SevenNet-0 (machine-learned potential) gives Zn2ZrSc [P4/mmm] a G_Hill of 9.50 GPa, a Hill-averaged Young's modulus of 27.44 GPa, an elastic tensor component C11 of 84.13 GPa, an elastic tensor component C12 of 77.40 GPa, an elastic tensor component C13 of 81.44 GPa and an elastic tensor component C33 of 86.72 GPa. DFT (PBEsol) predicts that Ta2Si3C4Ge [I-4m2] has a density of states N(E) averaged over approximately EF ± 0.2 eV of 0.550 states/eV per atom. r2SCAN+SOC gives Ru5WSi4 [P4/mmm] (remark: doubtful) a density of states N(E) averaged over approximately EF ± 0.2 eV of 0.219 states/eV per atom. DFT (r2SCAN) predicts that Al3CuAs2Se2 [P-4m2] (remark: without LO-TO splitting) has a highest phonon wavenumber at q = 0 (without LO–TO splitting) of 404 cm-1. hybrid DFT (HSE06) gives Ta4Si3Ge [C2/m] a calculated band-gap energy of 0.00 eV. MS1 predicts that Sr2TeI2 [P-3m1] has a me* of 0.54 m₀. SevenNet-0 (machine-learned potential) predicts that NiGe2 [Fm-3m] has a bulk modulus B of 100 GPa. DFT (PBEsol) predicts that Rb2NaTa3O9 [P-3m1] has an elastic tensor component C33 of 332.8 GPa, an elastic tensor component C44 of 149.7 GPa, a ν (Hill average) of 0.242, a longitudinal acoustic velocity (polycrystalline average) of 6.961 km/s, a S-wave velocity of the polycrystalline material of 4.061 km/s and a Debye temperature from elastic constants of 573.6 K. DFT (r2SCAN) gives hexagonal niobium diboride (under +3.6% shear between [11-20] and [0001]) a minimum optical phonon frequency ω_min at the Γ point (imaginary modes negative) of 405.3 cm-1. PBEsol+D3(BJ) gives BSe [Fmm2] an atomic volume of 15.7 Å³/atom. LMBJ predicts that SnSi7 [I-42m] (-1% equibiaxial strain in (001)) has a calculated band-gap energy of 0.92 eV. WC gives PtCs2F4Cl2 [I4/mmm] (+2% uniaxial deformation along [001], cell otherwise fixed) a calculated band-gap energy of 1.82 eV.